Relaxed structures from a DFT study of N2H4 adsorbed on Ru(10-15) precovered with 1.2 dmpd per nm²

They can include metastable forms and reference structures, such as a clean host or a free molecule. Learned potentials proposed many of the starting structures, and made any amorphous part.

A slab (C14H26N2Ru100), relaxed in rev-vdW-DF2 with the first 50 atoms held:
142
Lattice="14.2115 0 0 -6.4626 11.9131 0 0 0 25" pbc="T T F"
Ru 7.378 0.919 6
Ru 6.086 3.301 6
Ru 4.793 5.684 6
Ru 3.501 8.067 6
Ru 2.208 10.449 6
Ru 0.273 0.148 6.134
Ru -1.02 2.53 6.134
Ru -2.312 4.913 6.134
Ru -3.605 7.296 6.134
Ru -4.897 9.678 6.134
Ru 4.793 1.058 6.803
Ru 3.501 3.441 6.803
Ru 2.208 5.824 6.803
Ru 0.916 8.206 6.803
Ru -0.377 10.589 6.803
Ru 11.899 0.287 6.937
Ru 10.607 2.67 6.937
Ru 9.314 5.053 6.937
Ru 8.022 7.435 6.937
Ru 6.729 9.818 6.937
Ru 2.208 1.198 7.607
Ru 0.916 3.581 7.607
Ru -0.377 5.963 7.607
Ru -1.669 8.346 7.607
Ru -2.962 10.729 7.607
Ru 9.314 0.427 7.741
Ru 8.022 2.81 7.741
Ru 6.729 5.192 7.741
Ru 5.437 7.575 7.741
Ru 4.144 9.957 7.741
Ru -0.377 1.338 8.411
Ru -1.669 3.72 8.411
Ru -2.962 6.103 8.411
Ru -4.254 8.485 8.411
Ru -5.547 10.868 8.411
Ru 6.729 0.567 8.544
Ru 5.437 2.949 8.544
Ru 4.144 5.332 8.544
Ru 2.852 7.714 8.544
Ru 1.559 10.097 8.544
Ru 11.25 1.477 9.214
Ru 9.957 3.86 9.214
Ru 8.665 6.242 9.214
Ru 7.372 8.625 9.214
Ru 6.08 11.008 9.214
Ru 4.144 0.706 9.348
Ru 2.852 3.089 9.348
Ru 1.559 5.471 9.348
Ru 0.267 7.854 9.348
Ru -1.026 10.237 9.348
Ru 8.67 1.622 10.015
Ru 7.378 4.001 10.015
Ru 6.085 6.378 10.021
Ru 4.791 8.768 10.023
Ru 3.496 11.154 10.02
Ru 1.566 0.853 10.12
Ru 0.269 3.225 10.115
Ru -1.019 5.614 10.114
Ru -2.318 7.997 10.115
Ru -3.601 10.377 10.12
Ru 6.079 1.758 10.797
Ru 4.787 4.14 10.794
Ru 3.494 6.528 10.774
Ru 2.205 8.903 10.772
Ru 0.909 11.29 10.794
Ru 13.182 0.99 10.949
Ru 11.894 3.367 10.95
Ru 10.6 5.753 10.947
Ru 8.017 10.514 10.935
Ru 9.304 8.131 10.954
Ru 2.176 4.257 11.617
Ru 0.902 6.658 11.623
Ru -0.413 9.036 11.616
Ru 10.591 1.12 11.723
Ru 3.473 1.892 11.658
Ru 9.309 3.509 11.71
Ru 8.007 5.882 11.723
Ru 6.703 8.256 11.715
Ru 5.408 10.645 11.73
Ru -1.693 11.412 11.657
Ru -0.39 4.415 12.321
Ru -1.686 6.803 12.321
Ru -4.284 11.558 12.339
Ru 0.867 2.017 12.35
Ru -3.013 9.161 12.351
Ru 7.965 1.232 12.48
Ru 6.665 3.625 12.481
Ru 5.399 6.014 12.47
Ru 4.133 8.408 12.464
Ru 2.814 10.781 12.467
Ru 11.345 4.615 13.137
Ru 8.706 9.373 13.119
Ru 7.419 11.713 13.106
Ru 5.485 1.432 13.231
Ru 12.587 2.217 13.155
Ru 10.008 6.959 13.154
Ru 4.189 3.796 13.257
Ru 2.878 6.168 13.299
Ru 1.572 8.575 13.297
Ru 0.298 10.971 13.256
H 6.518 8.968 14.322
N 7.321 9.391 14.841
H 10.681 1.63 14.988
H 8.469 5.706 14.996
C 11.708 2.002 15.099
H 9.766 3.77 15.071
C 10.731 4.294 15.138
C 3.005 4.995 15.142
C 9.342 6.361 15.102
N 6.988 10.792 15.058
C 0.695 9.337 15.153
C 11.891 3.428 15.266
H 2.009 4.565 15.29
C 10.637 5.739 15.268
C 2.077 7.287 15.307
H -0.214 8.748 15.32
C 3.232 6.408 15.407
H 1.109 6.776 15.381
C 1.999 8.737 15.397
H 4.051 9.475 15.358
H 6.027 10.902 15.411
H 3.815 4.312 15.48
H -0.578 4.749 15.511
H -1.519 6.486 15.5
H 4.946 7.752 15.536
H 0.585 10.391 15.487
H 12.348 1.367 15.725
H 5.325 6.035 15.715
H 9.163 7.258 15.709
H 7.463 8.883 15.727
H 2.826 10.687 15.748
H 7.655 11.177 15.736
H -0.288 3.046 15.873
C -2.514 6.589 15.948
H -2.79 7.65 15.879
C 3.108 9.634 15.901
C -1.031 3.853 15.95
C 4.581 6.809 15.957
H -1.222 4.053 17.02
H -2.439 6.315 17.016
H 3.285 9.47 16.979
H 4.531 6.912 17.057

A slab (C14H26N2Ru100), relaxed in rev-vdW-DF2 with the first 50 atoms held:
142
Lattice="14.2115 0 0 -6.4626 11.9131 0 0 0 25" pbc="T T F"
Ru 7.378 0.919 6
Ru 6.086 3.301 6
Ru 4.793 5.684 6
Ru 3.501 8.067 6
Ru 2.208 10.449 6
Ru 0.273 0.148 6.134
Ru -1.02 2.53 6.134
Ru -2.312 4.913 6.134
Ru -3.605 7.296 6.134
Ru -4.897 9.678 6.134
Ru 4.793 1.058 6.803
Ru 3.501 3.441 6.803
Ru 2.208 5.824 6.803
Ru 0.916 8.206 6.803
Ru -0.377 10.589 6.803
Ru 11.899 0.287 6.937
Ru 10.607 2.67 6.937
Ru 9.314 5.053 6.937
Ru 8.022 7.435 6.937
Ru 6.729 9.818 6.937
Ru 2.208 1.198 7.607
Ru 0.916 3.581 7.607
Ru -0.377 5.963 7.607
Ru -1.669 8.346 7.607
Ru -2.962 10.729 7.607
Ru 9.314 0.427 7.741
Ru 8.022 2.81 7.741
Ru 6.729 5.192 7.741
Ru 5.437 7.575 7.741
Ru 4.144 9.957 7.741
Ru -0.377 1.338 8.411
Ru -1.669 3.72 8.411
Ru -2.962 6.103 8.411
Ru -4.254 8.485 8.411
Ru -5.547 10.868 8.411
Ru 6.729 0.567 8.544
Ru 5.437 2.949 8.544
Ru 4.144 5.332 8.544
Ru 2.852 7.714 8.544
Ru 1.559 10.097 8.544
Ru 11.25 1.477 9.214
Ru 9.957 3.86 9.214
Ru 8.665 6.242 9.214
Ru 7.372 8.625 9.214
Ru 6.08 11.008 9.214
Ru 4.144 0.706 9.348
Ru 2.852 3.089 9.348
Ru 1.559 5.471 9.348
Ru 0.267 7.854 9.348
Ru -1.026 10.237 9.348
Ru 8.673 1.621 10.018
Ru 7.376 4.007 10.02
Ru 6.085 6.383 10.015
Ru 4.789 8.765 10.015
Ru 3.497 11.15 10.021
Ru 1.561 0.846 10.118
Ru 0.274 3.227 10.123
Ru -1.015 5.609 10.119
Ru -2.312 7.996 10.116
Ru -3.604 10.377 10.118
Ru 6.083 1.753 10.773
Ru 4.788 4.138 10.793
Ru 3.495 6.521 10.791
Ru 2.2 8.907 10.795
Ru 0.909 11.295 10.771
Ru 11.883 3.358 10.943
Ru 10.589 5.749 10.935
Ru 9.301 8.142 10.947
Ru 13.184 0.966 10.97
Ru 8.002 10.503 10.964
Ru 3.46 1.885 11.621
Ru -0.409 9.027 11.62
Ru -1.692 11.417 11.632
Ru 10.572 1.116 11.72
Ru 9.278 3.486 11.718
Ru 2.189 4.268 11.653
Ru 7.993 5.878 11.731
Ru 0.894 6.663 11.654
Ru 6.71 8.254 11.711
Ru 5.401 10.653 11.696
Ru 0.897 2.013 12.331
Ru -0.371 4.417 12.32
Ru -1.688 6.805 12.313
Ru -2.996 9.157 12.341
Ru -4.296 11.556 12.338
Ru 8.002 1.258 12.458
Ru 6.687 3.636 12.466
Ru 5.379 5.998 12.482
Ru 4.079 8.387 12.488
Ru 2.818 10.77 12.469
Ru 11.302 4.634 13.141
Ru 9.997 6.953 13.111
Ru 8.75 9.364 13.115
Ru 12.64 2.234 13.188
Ru 2.9 6.197 13.231
Ru 7.399 11.691 13.172
Ru 5.447 1.428 13.291
Ru 4.169 3.821 13.259
Ru 1.602 8.562 13.264
Ru 0.292 10.939 13.292
H 5.755 9.856 14.133
N 6.555 10.253 14.686
C 10.28 5.417 14.937
H 7.009 8.254 14.914
N 7.502 9.16 14.868
H 0.435 4.128 15.105
H 9.413 4.775 15.129
C 12.833 1.275 15.186
C 4.595 2.205 15.152
C 11.776 3.493 15.193
C -2.592 4.933 15.24
H 10.089 6.483 15.236
C 0.483 9.802 15.155
C 5.999 0.172 15.304
H 3.697 1.604 15.335
H 7.97 2.37 15.332
C -1.225 2.703 15.287
H 10.846 2.92 15.305
H -0.59 5.837 15.26
H -0.509 9.373 15.339
H 8.911 0.642 15.355
H 11.855 0.828 15.403
C 5.909 1.623 15.382
C 0.706 11.223 15.383
H -1.424 11.563 15.403
H 13.699 0.692 15.53
H 0.897 2.479 15.52
H 4.477 3.261 15.481
H 1.306 9.131 15.485
H -1.924 6.938 15.604
H 6.194 10.588 15.595
C 0.127 3.248 15.686
H 6.734 3.582 15.676
H 8.036 9.321 15.729
H 2.797 10.854 15.674
C -1.562 5.91 15.761
C 7.019 2.534 15.856
C 2.071 11.66 15.865
H 0.134 3.521 16.757
H -1.404 5.758 16.844
H 7.191 2.402 16.94
H 2.051 11.859 16.952

A slab (C14H26N2Ru100), relaxed in rev-vdW-DF2 with the first 50 atoms held:
142
Lattice="14.2115 0 0 -6.4626 11.9131 0 0 0 25" pbc="T T F"
Ru 7.378 0.919 6
Ru 6.086 3.301 6
Ru 4.793 5.684 6
Ru 3.501 8.067 6
Ru 2.208 10.449 6
Ru 0.273 0.148 6.134
Ru -1.02 2.53 6.134
Ru -2.312 4.913 6.134
Ru -3.605 7.296 6.134
Ru -4.897 9.678 6.134
Ru 4.793 1.058 6.803
Ru 3.501 3.441 6.803
Ru 2.208 5.824 6.803
Ru 0.916 8.206 6.803
Ru -0.377 10.589 6.803
Ru 11.899 0.287 6.937
Ru 10.607 2.67 6.937
Ru 9.314 5.053 6.937
Ru 8.022 7.435 6.937
Ru 6.729 9.818 6.937
Ru 2.208 1.198 7.607
Ru 0.916 3.581 7.607
Ru -0.377 5.963 7.607
Ru -1.669 8.346 7.607
Ru -2.962 10.729 7.607
Ru 9.314 0.427 7.741
Ru 8.022 2.81 7.741
Ru 6.729 5.192 7.741
Ru 5.437 7.575 7.741
Ru 4.144 9.957 7.741
Ru -0.377 1.338 8.411
Ru -1.669 3.72 8.411
Ru -2.962 6.103 8.411
Ru -4.254 8.485 8.411
Ru -5.547 10.868 8.411
Ru 6.729 0.567 8.544
Ru 5.437 2.949 8.544
Ru 4.144 5.332 8.544
Ru 2.852 7.714 8.544
Ru 1.559 10.097 8.544
Ru 11.25 1.477 9.214
Ru 9.957 3.86 9.214
Ru 8.665 6.242 9.214
Ru 7.372 8.625 9.214
Ru 6.08 11.008 9.214
Ru 4.144 0.706 9.348
Ru 2.852 3.089 9.348
Ru 1.559 5.471 9.348
Ru 0.267 7.854 9.348
Ru -1.026 10.237 9.348
Ru 8.669 1.619 10.018
Ru 7.382 4.005 10.02
Ru 6.08 6.388 10.018
Ru 4.793 8.771 10.016
Ru 3.504 11.151 10.016
Ru 1.564 0.849 10.121
Ru 0.269 3.227 10.12
Ru -1.017 5.614 10.121
Ru -2.31 7.997 10.117
Ru -3.605 10.376 10.115
Ru 6.077 1.764 10.772
Ru 4.79 4.138 10.772
Ru 3.492 6.521 10.796
Ru 2.204 8.903 10.793
Ru 0.908 11.288 10.793
Ru 10.593 5.747 10.937
Ru 9.296 8.129 10.933
Ru 8.007 10.513 10.94
Ru 13.178 0.986 10.96
Ru 11.893 3.354 10.957
Ru 3.478 1.89 11.635
Ru 2.171 4.268 11.619
Ru -1.7 11.412 11.619
Ru 10.577 1.116 11.728
Ru 9.283 3.495 11.727
Ru 7.984 5.878 11.716
Ru 0.893 6.647 11.657
Ru 6.697 8.256 11.719
Ru -0.399 9.042 11.656
Ru 5.415 10.645 11.727
Ru -1.679 6.793 12.32
Ru -2.958 9.188 12.318
Ru -4.265 11.568 12.317
Ru 0.866 2.015 12.35
Ru -0.429 4.398 12.352
Ru 7.99 1.244 12.463
Ru 6.71 3.638 12.455
Ru 5.394 6.019 12.467
Ru 4.085 8.379 12.48
Ru 2.787 10.769 12.475
Ru 12.592 2.207 13.135
Ru 11.285 4.607 13.109
Ru 10.032 6.96 13.143
Ru 8.72 9.38 13.143
Ru 7.439 11.711 13.115
Ru 1.604 8.582 13.232
Ru 5.469 1.415 13.3
Ru 4.159 3.814 13.291
Ru 2.875 6.207 13.259
Ru 0.311 10.945 13.262
H 10.205 0.592 14.678
H 5.123 11.732 14.916
C 10.09 5.772 14.991
C 7.726 10.049 14.983
N 11.736 1.803 15.085
H 6.828 9.439 15.129
C 5.731 0.314 15.176
C 3.308 4.589 15.154
H 9.096 5.343 15.157
H 8.183 7.505 15.193
C 9.142 8.037 15.158
N 11.001 0.557 15.342
C 4.743 2.577 15.31
H 11.073 2.559 15.294
H 7.672 3.07 15.267
H 2.416 3.978 15.335
H 6.685 4.787 15.349
H 10.916 5.1 15.322
C -3.896 7.185 15.261
H -2.136 8.493 15.289
C 9.036 9.482 15.264
H -3.122 10.206 15.345
H 7.594 11.104 15.319
C 5.931 1.74 15.38
H 3.795 2.038 15.428
C 4.63 4.026 15.382
H -1.709 11.79 15.402
H 3.176 5.643 15.48
H 0.112 11.577 15.492
H 5.435 5.999 15.644
H -4.363 11.434 15.633
H 8.022 1.397 15.718
H -1.823 6.801 15.667
H 12.464 1.861 15.806
C 7.293 2.212 15.838
C -2.551 7.615 15.8
C -4.096 10.381 15.816
C 5.725 4.957 15.851
H 7.265 2.49 16.907
H 5.879 4.851 16.94
H -2.623 7.844 16.879
H -3.985 10.233 16.905

A slab (C14H26N2Ru100), relaxed in rev-vdW-DF2 with the first 50 atoms held:
142
Lattice="14.2115 0 0 -6.4626 11.9131 0 0 0 25" pbc="T T F"
Ru 7.378 0.919 6
Ru 6.086 3.301 6
Ru 4.793 5.684 6
Ru 3.501 8.067 6
Ru 2.208 10.449 6
Ru 0.273 0.148 6.134
Ru -1.02 2.53 6.134
Ru -2.312 4.913 6.134
Ru -3.605 7.296 6.134
Ru -4.897 9.678 6.134
Ru 4.793 1.058 6.803
Ru 3.501 3.441 6.803
Ru 2.208 5.824 6.803
Ru 0.916 8.206 6.803
Ru -0.377 10.589 6.803
Ru 11.899 0.287 6.937
Ru 10.607 2.67 6.937
Ru 9.314 5.053 6.937
Ru 8.022 7.435 6.937
Ru 6.729 9.818 6.937
Ru 2.208 1.198 7.607
Ru 0.916 3.581 7.607
Ru -0.377 5.963 7.607
Ru -1.669 8.346 7.607
Ru -2.962 10.729 7.607
Ru 9.314 0.427 7.741
Ru 8.022 2.81 7.741
Ru 6.729 5.192 7.741
Ru 5.437 7.575 7.741
Ru 4.144 9.957 7.741
Ru -0.377 1.338 8.411
Ru -1.669 3.72 8.411
Ru -2.962 6.103 8.411
Ru -4.254 8.485 8.411
Ru -5.547 10.868 8.411
Ru 6.729 0.567 8.544
Ru 5.437 2.949 8.544
Ru 4.144 5.332 8.544
Ru 2.852 7.714 8.544
Ru 1.559 10.097 8.544
Ru 11.25 1.477 9.214
Ru 9.957 3.86 9.214
Ru 8.665 6.242 9.214
Ru 7.372 8.625 9.214
Ru 6.08 11.008 9.214
Ru 4.144 0.706 9.348
Ru 2.852 3.089 9.348
Ru 1.559 5.471 9.348
Ru 0.267 7.854 9.348
Ru -1.026 10.237 9.348
Ru 8.67 1.623 10.015
Ru 7.38 3.999 10.021
Ru 6.087 6.386 10.018
Ru 4.79 8.772 10.021
Ru 3.504 11.152 10.016
Ru 1.561 0.85 10.118
Ru 0.271 3.229 10.122
Ru -1.021 5.609 10.118
Ru -2.311 8 10.117
Ru -3.599 10.377 10.116
Ru 6.077 1.759 10.794
Ru 4.785 4.147 10.772
Ru 3.499 6.518 10.771
Ru 2.201 8.902 10.795
Ru 0.91 11.289 10.79
Ru 10.591 5.744 10.938
Ru 9.299 8.128 10.934
Ru 8.005 10.512 10.939
Ru 13.178 0.989 10.96
Ru 11.894 3.356 10.96
Ru 3.466 1.879 11.619
Ru 2.188 4.271 11.633
Ru 0.878 6.648 11.619
Ru 10.582 1.118 11.727
Ru 9.287 3.495 11.73
Ru 7.983 5.879 11.717
Ru 6.695 8.253 11.717
Ru -0.393 9.032 11.655
Ru 5.41 10.643 11.73
Ru -1.692 11.427 11.655
Ru 0.869 2.015 12.35
Ru -0.425 4.399 12.35
Ru -1.681 6.794 12.317
Ru -2.956 9.191 12.317
Ru -4.268 11.566 12.316
Ru 7.959 1.243 12.478
Ru 6.694 3.624 12.466
Ru 5.417 6.023 12.457
Ru 4.101 8.402 12.466
Ru 2.793 10.758 12.476
Ru 12.594 2.209 13.137
Ru 11.291 4.61 13.111
Ru 10.038 6.964 13.144
Ru 8.725 9.383 13.144
Ru 7.441 11.713 13.113
Ru 0.315 10.964 13.229
Ru 5.479 1.41 13.263
Ru 4.171 3.79 13.292
Ru 2.867 6.195 13.291
Ru 1.584 8.586 13.263
H 10.115 0.731 14.821
H 4.994 11.767 14.769
C 10.095 5.789 14.997
C 7.772 10.081 14.996
N 11.784 1.795 15.104
C 4.377 2.659 15.157
H 9.099 5.368 15.167
C 2.025 6.974 15.157
H 8.213 7.546 15.22
C 9.177 8.067 15.164
H 6.876 9.475 15.173
N 10.995 0.579 15.344
H 3.387 2.229 15.348
C 3.43 4.942 15.305
H 10.917 5.109 15.322
H 6.338 5.416 15.332
H 1.127 6.374 15.343
H 5.4 7.142 15.326
C -3.872 7.2 15.259
H -2.114 8.51 15.294
C -5.125 9.515 15.258
H -3.066 10.27 15.29
H 7.646 11.14 15.321
H 11.18 2.58 15.374
C 4.6 4.08 15.381
H 2.471 4.419 15.41
C 3.34 6.393 15.382
H 5.203 1.991 15.483
H 1.909 8.03 15.485
H -1.795 6.807 15.627
H -4.317 11.469 15.625
H 6.698 3.717 15.651
H 4.163 8.353 15.676
H 12.547 1.781 15.79
C 5.97 4.519 15.846
C -2.52 7.619 15.789
C -4.034 10.417 15.786
C 4.45 7.305 15.852
H 5.962 4.721 16.933
H 4.626 7.173 16.935
H -2.578 7.822 16.874
H -3.893 10.257 16.871
